Computed values

Q: What does DFT-HSE06 give for a neutral B vacancy in La2Ir5B4 (Fmmm) (33-atom cell, from the pure elements) (remark: doubtful: it includes the strain energy of another functional's geometry)?
A: The formation energy E<sub>f</sub> is 1.3 eV.

Task: estimate the MACE-MPA-0 (machine-learned potential) result for Mg<sub>Pd</sub><sup>0</sup> (site 1 of 4) in AuPd<sub>9</sub>Mg<sub>2</sub> (P4/mmm) (24-atom cell, from the pure elements).
Answer: formation energy E<sub>f</sub> -1.9 eV

Task: estimate the DFT-HSE06 result for Zn<sub>Sb</sub><sup>0</sup> in ZnSc<sub>6</sub>Sb<sub>2</sub> (P-62m) (27-atom cell, from the pure elements) (remark: doubtful: it includes the strain energy of another functional's geometry).
Answer: formation energy E<sub>f</sub> 2.5 eV

Task: estimate the N12 result for Sn<sub>i</sub><sup>0</sup> in Sn<sub>3</sub>ZrSSe<sub>7</sub> (P1) (24-atom cell, from the pure elements) (remark: doubtful: it includes the strain energy of another functional's geometry).
Answer: formation energy E<sub>f</sub> -0.5 eV

Q: What does DFT-r2SCAN give for P<sub>Ga</sub><sup>0</sup> (site 7 of 7) in Ga<sub>7</sub>P<sub>2</sub>As<sub>4</sub>Sb (Cm) (42-atom cell, from the pure elements)?
A: The formation energy E<sub>f</sub> is 2.8 eV.

Task: estimate the DFT-HSE06 result for Au<sub>i</sub><sup>0</sup> in Au<sub>6</sub>Ba<sub>2</sub>Ge<sub>3</sub> (P31m) (33-atom cell, from the pure elements) (remark: doubtful: it includes the strain energy of another functional's geometry).
Answer: formation energy E<sub>f</sub> -0.5 eV

Q: What does DFT-r2SCAN give for a neutral N vacancy (next to 5 In and 1 Sc) in Sc2In3GaN6 (Pm) (24-atom cell, from the pure elements)?
A: The formation energy E<sub>f</sub> is 2.1 eV.

Task: estimate the MACE-MPA-0 (machine-learned potential) result for a neutral Ar interstitial in RbCl2 (I4/mmm) (30-atom cell, Rb-rich).
Answer: formation energy E<sub>f</sub> 0.4 eV

Task: estimate the PET-MAD-S 1.6 (machine-learned potential) result for a neutral Sn-on-In antisite in In3Sn (Pm-3m) (32-atom cell, In-rich).
Answer: formation energy E<sub>f</sub> 0.0 eV

Task: estimate the DFT-r2SCAN result for V<sub>Hf</sub><sup>0</sup> (site 1 of 3) in Hf<sub>2</sub>Se<sub>3</sub> (R-3) (30-atom cell, Se-rich).
Answer: formation energy E<sub>f</sub> -3.3 eV

Task: estimate the rev-vdW-DF2 result for Au<sub>Sn</sub><sup>0</sup> in Sn<sub>2</sub>Au<sub>2</sub>Sr<sub>3</sub> (C2/m) (28-atom cell, from the pure elements) (remark: doubtful: it includes the strain energy of another functional's geometry).
Answer: formation energy E<sub>f</sub> 0.0 eV

Q: What does DFT (LDA) give for V<sub>Ag</sub><sup>0</sup> (site 4 of 5) in Cu<sub>4</sub>Ag<sub>5</sub> (I4mm) (36-atom cell, Ag-rich) (remark: doubtful: it includes the strain energy of another functional's geometry)?
A: The formation energy E<sub>f</sub> is 1.6 eV.